Computed values

- α-cristobalite SiO2(101) with 4.9 F per nm², O atom (bonded to O and Si of the surface) of adsorbed atomic O, coverage 0.61 per nm²: r2SCAN on r2SCAN+rVV10 geometries (remark: a bond of the surface opens) net Bader charge of the oxygen atom in the ground state -0.80 e